{"compound": "Mn2 Pd3", "space_group": "Cmmm", "method": "r²SCAN", "density [g/cm³]": 9.60, "energy above competing phases [meV/atom]": 13, "cohesive energy [eV/atom]": 4.23, "states at Fermi level [per eV per atom]": 0.34}
{"compound": "V5Ge3C", "space_group": "P63/mcm", "method": "r²SCAN", "density [g/cm³]": 7.04, "energy above competing phases [meV/atom]": 21, "cohesive energy [eV/atom]": 5.20, "states at Fermi level [per eV per atom]": 0.60}
{"compound": "Ga2 La3 Pd6", "space_group": "Im-3m", "method": "r²SCAN", "density [g/cm³]": 8.89, "energy above competing phases [meV/atom]": 47, "cohesive energy [eV/atom]": 4.67, "states at Fermi level [per eV per atom]": 0.64}
{"compound": "Ag5 Se3", "space_group": "P-1", "method": "r²SCAN+rVV10", "density [g/cm³]": 7.67, "energy above competing phases [meV/atom]": 56, "cohesive energy [eV/atom]": 3.06, "states at Fermi level [per eV per atom]": 0.31}
{"compound": "β-GaSe", "space_group": "P63/mmc", "method": "r²SCAN+rVV10", "density [g/cm³]": 5.02, "cohesive energy [eV/atom]": 3.54, "observed": "density = 5.03 g/cm³ (hexagonal)"}
{"compound": "maricite-type AgMnVO4", "method": "r²SCAN+U", "density [g/cm³]": 5.26, "energy above competing phases [meV/atom]": 11}
{"compound": "Mg3 Se2 Te1", "space_group": "Cc", "method": "r²SCAN+rVV10", "density [g/cm³]": 3.51, "energy above competing phases [meV/atom]": 27, "cohesive energy [eV/atom]": 3.52}
{"compound": "Cd4 Ga6 Pd7", "space_group": "Im-3m", "method": "r²SCAN", "density [g/cm³]": 9.50, "energy above competing phases [meV/atom]": 92, "cohesive energy [eV/atom]": 3.38, "states at Fermi level [per eV per atom]": 0.39}
{"compound": "cubic Laves phase YIr2", "method": "r²SCAN+rVV10", "density [g/cm³]": 14.82, "cohesive energy [eV/atom]": 7.36, "states at Fermi level [per eV per atom]": 0.522}
{"compound": "Cd4 Se3 Te1", "space_group": "Pmm2", "method": "r²SCAN+rVV10", "density [g/cm³]": 5.66, "energy above competing phases [meV/atom]": 8, "cohesive energy [eV/atom]": 2.66}
{"compound": "In3 Mg1 Sr1", "space_group": "I-4m2", "method": "r²SCAN+rVV10", "density [g/cm³]": 5.51, "energy above competing phases [meV/atom]": -12, "cohesive energy [eV/atom]": 2.78, "states at Fermi level [per eV per atom]": 0.23}
{"compound": "O7 Ta1 Y3", "space_group": "C222_1", "system": "spin-restricted", "method": "r²SCAN", "density [g/cm³]": 6.35, "cohesive energy [eV/atom]": 7.37}
{"compound": "Nb1 O6 Sb1 Ti1", "space_group": "P-1", "method": "r²SCAN", "density [g/cm³]": 5.36, "energy above competing phases [meV/atom]": 7, "cohesive energy [eV/atom]": 6.03}
{"compound": "Bi3 Nb12 O36 Tm1", "space_group": "Cm", "system": "spin-restricted", "method": "r²SCANh", "density [g/cm³]": 6.31}
{"compound": "La5 S1 Sb4", "space_group": "R-3m", "method": "r²SCAN+rVV10", "density [g/cm³]": 6.15, "energy above competing phases [meV/atom]": 21, "cohesive energy [eV/atom]": 5.23, "states at Fermi level [per eV per atom]": 0.26}
{"compound": "Co3 Pd5", "space_group": "P4/mmm", "method": "r²SCAN+rVV10", "density [g/cm³]": 10.96, "energy above competing phases [meV/atom]": 22, "cohesive energy [eV/atom]": 4.65, "states at Fermi level [per eV per atom]": 0.75}
{"compound": "α-manganese(II) molybdate", "method": "r²SCAN+rVV10", "density [g/cm³]": 4.26, "energy above competing phases [meV/atom]": 54, "cohesive energy [eV/atom]": 5.63, "observed": "density = 4.05 g/cm³"}
{"compound": "Cu1 Ga2 La1 Pd1", "space_group": "P4/nmm", "method": "PBEsol", "density [g/cm³]": 8.01, "energy above competing phases [meV/atom]": 23, "states at Fermi level [per eV per atom]": 0.71}
{"compound": "Ag1 In1 Te4 Zn2", "space_group": "I-4", "method": "r²SCAN+rVV10", "density [g/cm³]": 5.86, "energy above competing phases [meV/atom]": 7, "cohesive energy [eV/atom]": 2.82}
{"compound": "S2 Te1 Zn3", "space_group": "Cc", "method": "r²SCAN+rVV10", "density [g/cm³]": 4.88, "energy above competing phases [meV/atom]": 40, "cohesive energy [eV/atom]": 3.06}
{"compound": "Nb1 Rh5 Ti6", "space_group": "Immm", "method": "r²SCAN", "density [g/cm³]": 8.27, "energy above competing phases [meV/atom]": -16, "cohesive energy [eV/atom]": 5.87, "states at Fermi level [per eV per atom]": 0.59}
{"compound": "Ti24Mo8C24O", "space_group": "Pm", "system": "no spin", "method": "r²SCAN", "density [g/cm³]": 5.82, "cohesive energy [eV/atom]": 6.86, "states at Fermi level [per eV per atom]": 0.355}
{"compound": "Cd2OTe", "space_group": "I-42d", "method": "r²SCAN", "density [g/cm³]": 6.43, "energy above competing phases [meV/atom]": 125, "cohesive energy [eV/atom]": 2.60}
{"compound": "As1 Mn1 Ni6", "space_group": "P4/mmm", "method": "r²SCAN", "density [g/cm³]": 8.91, "energy above competing phases [meV/atom]": 24, "states at Fermi level [per eV per atom]": 0.56}
{"compound": "Cd1 Ni4 Tb1", "space_group": "F-43m", "method": "r²SCAN", "density [g/cm³]": 9.94, "energy above competing phases [meV/atom]": -38, "states at Fermi level [per eV per atom]": 0.49}
{"compound": "Au5 Pt1", "space_group": "C2/m", "method": "r²SCAN", "density [g/cm³]": 19.09, "energy above competing phases [meV/atom]": 11, "cohesive energy [eV/atom]": 3.79, "states at Fermi level [per eV per atom]": 0.31}
{"compound": "Sc2Zr3C4", "space_group": "C2/m", "method": "PBEsol", "density [g/cm³]": 5.36, "energy above competing phases [meV/atom]": 18, "states at Fermi level [per eV per atom]": 0.49}
{"compound": "magnesium metaniobate", "space_group": "P2_1/c", "method": "r²SCAN", "density [g/cm³]": 4.91, "energy above competing phases [meV/atom]": 28, "cohesive energy [eV/atom]": 6.48, "observed": "MgNb2O6 (magnocolumbite, Pbcn): density = 4.99 g/cm³"}
{"compound": "H1 Sc1 Sn1", "space_group": "Cmcm", "method": "r²SCAN", "density [g/cm³]": 5.60, "energy above competing phases [meV/atom]": 166, "cohesive energy [eV/atom]": 3.66, "states at Fermi level [per eV per atom]": 0.26}
{"compound": "Ni1 Sr4", "space_group": "Cmcm", "method": "r²SCAN+rVV10", "density [g/cm³]": 3.13, "energy above competing phases [meV/atom]": 35, "cohesive energy [eV/atom]": 2.51, "states at Fermi level [per eV per atom]": 0.47}
{"compound": "Cu2 Gd1", "space_group": "P6/mmm", "method": "r²SCAN", "density [g/cm³]": 8.50, "energy above competing phases [meV/atom]": 9, "cohesive energy [eV/atom]": 4.13, "states at Fermi level [per eV per atom]": 0.46}
{"compound": "Ag2 In1 Te3", "space_group": "P-1", "system": "spin-restricted", "method": "r²SCAN+rVV10", "density [g/cm³]": 6.30, "cohesive energy [eV/atom]": 2.94}